DFT results

| formula | space group | system | theory | remark | result |
|---|---|---|---|---|---|
| TaRu2 | P63/mmc | - | PET-OMat-S (machine-learned potential) | without LO-TO splitting | highest zone-center phonon 222 cm⁻¹ |
| monoclinic ordered Mg0.25Cd0.5Hg0.25Te | Pm, No. 6 | - | DFT-r2SCAN | - | volume 34.9 Å³ per atom |
| Cu2SiCl6 | R3 | - | rVV10 | - | volume 21.1 Å³ per atom |
| tetragonal Sr4ZnO5 | I4, No. 79 | - | DFT-HSE06 | - | volume 15.8 Å³ per atom |
| tetragonal Sr2YLaIr | P4/mmm, No. 123 | - | HISS | - | density of states within about 0.2 eV of the Fermi level 0.801 states/eV per atom |
| Cs2PdH6 | Fm-3m | at 3 GPa | DFT-r2SCAN | - | lowest optical phonon at the zone centre (negative if imaginary) 71.95 cm⁻¹; mean electronic relative permittivity 2.950; long-wavelength refractive index (mean over directions) 1.718; birefringence (extraordinary less ordinary index) 0.000 |
| tetragonal Ti2N2O | I4/mmm, No. 139 | - | DFT-PBEsol | doubtful | static dielectric constant 33.2 |
| cubic LiScCuAl | F-43m, No. 216 | - | HSE12s | - | volume 15.4 Å³ per atom |
| orthorhombic Pb2TiSe2S2 | Fmm2, No. 42 | - | HISS | - | calculated band gap 2.28 eV |
| RbLiZrF6 | P312 | - | DFT-r2SCAN | - | formation energy -3.66 eV per atom |
| BiSbSeTe2 | P2/m | +1.5% uniaxial strain along [010] | DFT (LDA) | - | lowest optical phonon at the zone centre (negative if imaginary) 45.27 cm⁻¹ |
| ZrGeO4 | I41/amd | - | PET-OMAD-S (machine-learned potential) | - | mean lattice thermal conductivity at 300 K 13.58 W/(m K); lattice thermal conductivity across the c axis at 300 K 12.48 W/(m K); lattice thermal conductivity along the c axis at 300 K 15.78 W/(m K); mean lattice thermal conductivity at 300 K with a single isotope of each element 13.82 W/(m K) |